DFT results

- Pd2Li3H5 (Immm): r2SCAN meta-GGA r2SCAN logarithmically averaged phonon energy ħω_log 44.9 meV, clean-limit London penetration depth (r2SCAN) 47 nm, r2SCAN superconducting coherence length in the clean limit 74 nm, Fermi-surface variation of the superconducting energy gap Δ calculated with r2SCAN 103 %, r2SCAN-calculated λ × mean-squared phonon energy 3506 meV², superconducting thermodynamic critical field Bc at T = 0 K 72 mT
- ZnPtLa4 (Pmn21): r2SCAN meta-GGA r2SCAN logarithmically averaged phonon energy ħω_log 6.2 meV, clean-limit London penetration depth (r2SCAN) 114 nm, r2SCAN superconducting coherence length in the clean limit 32 nm, Fermi-surface variation of the superconducting energy gap Δ calculated with r2SCAN 14 %, r2SCAN-calculated λ × mean-squared phonon energy 66 meV²
- PdLi2H2 (I4/mmm): r2SCAN meta-GGA r2SCAN logarithmically averaged phonon energy ħω_log 44.1 meV, r2SCAN-calculated λ × mean-squared phonon energy 758 meV²
- InTlLi2 (Fm-3m): r2SCAN meta-GGA r2SCAN logarithmically averaged phonon energy ħω_log 7.2 meV, clean-limit London penetration depth (r2SCAN) 32 nm, r2SCAN superconducting coherence length in the clean limit 338 nm, Fermi-surface variation of the superconducting energy gap Δ calculated with r2SCAN 32 %, r2SCAN-calculated λ × mean-squared phonon energy 158 meV², superconducting thermodynamic critical field Bc at T = 0 K 24 mT
- Pb4AuNi3Zr4 (P-43m): r2SCAN meta-GGA r2SCAN logarithmically averaged phonon energy ħω_log 16.7 meV, λ × mean-squared phonon energy 55 meV²
- SrSnP (P4/nmm): r2SCAN meta-GGA r2SCAN logarithmically averaged phonon energy ħω_log 8.7 meV, clean-limit London penetration depth (r2SCAN) 60 nm, r2SCAN superconducting coherence length in the clean limit 515 nm, Fermi-surface variation of the superconducting energy gap Δ calculated with r2SCAN 64 %, r2SCAN-calculated λ × mean-squared phonon energy 85 meV²
- ThPtSi3 (I4mm): r2SCAN meta-GGA r2SCAN logarithmically averaged phonon energy ħω_log 15.8 meV, clean-limit London penetration depth (r2SCAN) 54 nm, r2SCAN superconducting coherence length in the clean limit 339 nm, Fermi-surface variation of the superconducting energy gap Δ calculated with r2SCAN 61 %, r2SCAN-calculated λ × mean-squared phonon energy 295 meV²
- HfZrTc2 (Fm-3m): r2SCAN meta-GGA r2SCAN logarithmically averaged phonon energy ħω_log 17.6 meV, clean-limit London penetration depth (r2SCAN) 32 nm, r2SCAN superconducting coherence length in the clean limit 2554 nm, r2SCAN-calculated λ × mean-squared phonon energy 142 meV², Jd (clean limit) 4 MA/cm²
- GaAg3 (Pmmn): r2SCAN meta-GGA r2SCAN logarithmically averaged phonon energy ħω_log 9.0 meV, clean-limit London penetration depth (r2SCAN) 31 nm, r2SCAN superconducting coherence length in the clean limit 1715 nm, r2SCAN-calculated λ × mean-squared phonon energy 61 meV²
- CuPt2B (Cmcm): r2SCAN meta-GGA r2SCAN logarithmically averaged phonon energy ħω_log 14.3 meV, r2SCAN-calculated λ × mean-squared phonon energy 178 meV²
- PtBaSb (P-6m2): r2SCAN meta-GGA r2SCAN logarithmically averaged phonon energy ħω_log 7.5 meV, clean-limit London penetration depth (r2SCAN) 59 nm, r2SCAN superconducting coherence length in the clean limit 266 nm, Fermi-surface variation of the superconducting energy gap Δ calculated with r2SCAN 40 %, r2SCAN-calculated λ × mean-squared phonon energy 56 meV²
- ScYB4 (P6/mmm): r2SCAN meta-GGA r2SCAN logarithmically averaged phonon energy ħω_log 44.9 meV, clean-limit London penetration depth (r2SCAN) 44 nm, r2SCAN superconducting coherence length in the clean limit 1566 nm, r2SCAN-calculated λ × mean-squared phonon energy 1101 meV²
- RuY2H6 (Fm-3m): r2SCAN meta-GGA r2SCAN logarithmically averaged phonon energy ħω_log 18.1 meV, clean-limit London penetration depth (r2SCAN) 62 nm, r2SCAN superconducting coherence length in the clean limit 232 nm, Fermi-surface variation of the superconducting energy gap Δ calculated with r2SCAN 52 %, r2SCAN-calculated λ × mean-squared phonon energy 1058 meV²
- PbIn (R-3m): r2SCAN meta-GGA r2SCAN logarithmically averaged phonon energy ħω_log 4.1 meV, clean-limit London penetration depth (r2SCAN) 38 nm, r2SCAN superconducting coherence length in the clean limit 87 nm, Fermi-surface variation of the superconducting energy gap Δ calculated with r2SCAN 28 %, r2SCAN-calculated λ × mean-squared phonon energy 49 meV²
- Be2CuPt (I4/mmm): r2SCAN meta-GGA r2SCAN logarithmically averaged phonon energy ħω_log 14.8 meV, clean-limit London penetration depth (r2SCAN) 33 nm, r2SCAN superconducting coherence length in the clean limit 458 nm, Fermi-surface variation of the superconducting energy gap Δ calculated with r2SCAN 46 %, r2SCAN-calculated λ × mean-squared phonon energy 412 meV²
- Au2Ra3 (P4/mbm): r2SCAN meta-GGA r2SCAN logarithmically averaged phonon energy ħω_log 4.7 meV, r2SCAN-calculated λ × mean-squared phonon energy 6 meV²
- CaGaSi (P-6m2): r2SCAN meta-GGA r2SCAN logarithmically averaged phonon energy ħω_log 10.0 meV, clean-limit London penetration depth (r2SCAN) 71 nm, r2SCAN superconducting coherence length in the clean limit 47 nm, Fermi-surface variation of the superconducting energy gap Δ calculated with r2SCAN 76 %, r2SCAN-calculated λ × mean-squared phonon energy 232 meV²
- LiRh6SiP3 (P-6m2): r2SCAN meta-GGA r2SCAN logarithmically averaged phonon energy ħω_log 17.0 meV, clean-limit London penetration depth (r2SCAN) 85 nm, r2SCAN superconducting coherence length in the clean limit 335 nm, Fermi-surface variation of the superconducting energy gap Δ calculated with r2SCAN 42 %, r2SCAN-calculated λ × mean-squared phonon energy 250 meV²
- PtCaNaH6 (F-43m): r2SCAN meta-GGA r2SCAN logarithmically averaged phonon energy ħω_log 67.4 meV, clean-limit London penetration depth (r2SCAN) 70 nm, r2SCAN superconducting coherence length in the clean limit 430 nm, Fermi-surface variation of the superconducting energy gap Δ calculated with r2SCAN 14 %, r2SCAN-calculated λ × mean-squared phonon energy 6185 meV²
- AlPtSr (P4/nmm): r2SCAN meta-GGA r2SCAN logarithmically averaged phonon energy ħω_log 9.5 meV, clean-limit London penetration depth (r2SCAN) 47 nm, r2SCAN superconducting coherence length in the clean limit 2001 nm, λ × mean-squared phonon energy 114 meV²
- Pt3LaSi (P4mm): r2SCAN meta-GGA r2SCAN logarithmically averaged phonon energy ħω_log 11.6 meV, clean-limit London penetration depth (r2SCAN) 56 nm, r2SCAN superconducting coherence length in the clean limit 255 nm, Fermi-surface variation of the superconducting energy gap Δ calculated with r2SCAN 41 %, λ × mean-squared phonon energy 171 meV²
- AuRhTh2 (P21/m): r2SCAN meta-GGA r2SCAN logarithmically averaged phonon energy ħω_log 7.2 meV, clean-limit London penetration depth (r2SCAN) 73 nm, r2SCAN superconducting coherence length in the clean limit 413 nm, λ × mean-squared phonon energy 44 meV²
- Zr2CN (R-3m): r2SCAN meta-GGA r2SCAN logarithmically averaged phonon energy ħω_log 38.1 meV, clean-limit London penetration depth (r2SCAN) 37 nm, r2SCAN superconducting coherence length in the clean limit 326 nm, Fermi-surface variation of the superconducting energy gap Δ calculated with r2SCAN 31 %, r2SCAN-calculated λ × mean-squared phonon energy 1087 meV²
- Al2YCaSi2 (P-6m2): r2SCAN meta-GGA r2SCAN logarithmically averaged phonon energy ħω_log 15.7 meV, clean-limit London penetration depth (r2SCAN) 63 nm, r2SCAN superconducting coherence length in the clean limit 314 nm, Fermi-surface variation of the superconducting energy gap Δ calculated with r2SCAN 46 %, r2SCAN-calculated λ × mean-squared phonon energy 240 meV²
- AlGaY4Si6 (P-6m2): r2SCAN meta-GGA r2SCAN logarithmically averaged phonon energy ħω_log 15.2 meV, clean-limit London penetration depth (r2SCAN) 55 nm, r2SCAN superconducting coherence length in the clean limit 56 nm, Fermi-surface variation of the superconducting energy gap Δ calculated with r2SCAN 32 %, r2SCAN-calculated λ × mean-squared phonon energy 464 meV²
- LaScS2 (R-3m): r2SCAN meta-GGA r2SCAN logarithmically averaged phonon energy ħω_log 17.2 meV, clean-limit London penetration depth (r2SCAN) 45 nm, r2SCAN superconducting coherence length in the clean limit 1526 nm, r2SCAN-calculated λ × mean-squared phonon energy 171 meV²